Simulation summary

[r²SCAN+rVV10] bare TiN(100) slab, reaction MoCl5 → MoCl4* + Cl* at a full inhibitor layer of butanethiol (bound by BuSH → C4H9S* + ½ H2; 5.6 per nm²), 1.78 nm² cell (remark: other bonds change too; the inhibitors move aside, over an unknown barrier; the reference layer relaxed to a lower form): transition-state Bader charge of the reacting Ti atom = 1.93 e, transition-state Bader charge of the reacting Mo atom = 1.42 e, transition-state Bader charge of the reacting Cl atom = -0.65 e